Simulation summary

tetragonal YFeC (space group P4_2/mmc, No. 131), Lu_Y, sublattice concentration 1/8 by DFT (r2SCAN) -> ΔE_sub -0.01 eV
TiB (space group Pnma), F substituting for B, 1 in 16 by DFT (r2SCAN) -> ΔE_sub -0.47 eV
Mg2AuAg (space group Fm-3m), (110) surface, 13.8 Å film by DFT-PBEsol -> surface energy σ 1.00 J/m²
tetragonal CaCoF4 (space group I4_1/a, No. 88), (001) surface, 10.9 Å thick film by DFT (LDA) -> VBM depth below vacuum 5.41 eV
monoclinic ScPb2BiO6 (space group P2_1/c, No. 14) by DFT (r2SCAN) -> average volume per atom 14.1 Å³/atom
TiRh3 (space group Pm-3m), Sc substituting for Ti, 1 in 8 by r2SCAN+SOC -> electronic density of states near the Fermi level (within about 0.4 eV) 0.857 states/eV per atom
trigonal La3Rh2In3 (space group P31m, No. 157), Hg_In, sublattice concentration 1/9 by rev-vdW-DF2 (remark: doubtful: it includes the strain energy of another functional's geometry) -> ΔE_sub -0.02 eV
chalcopyrite copper gallium sulfide, Re_Ga, sublattice concentration 1/8 by DFT (r2SCAN) -> calculated E_gap (HOMO-LUMO) 0.543 eV
HfNbNiSi2 (space group C2/m) by MACE-MPA-0 (machine-learned potential) -> formation energy -0.80 eV per atom
cubic NaRaIrH6 (space group F-43m, No. 216), (110) surface, 5.6 Å thick film by DFT-PBEsol -> VBM depth below vacuum 4.44 eV
hexagonal ZrPo (space group P6_3/mmc, No. 194), (10-10) surface, 6.5 Å thick film by DFT-PBEsol (remark: doubtful) -> electronic density of states near the Fermi level (within about 0.2 eV) 0.518 states/eV per atom
cubic PdCuZnAl (space group F-43m, No. 216), (110) surface, 8.4 Å thick film by DFT (r2SCAN) -> surface energy σ 1.35 J/m²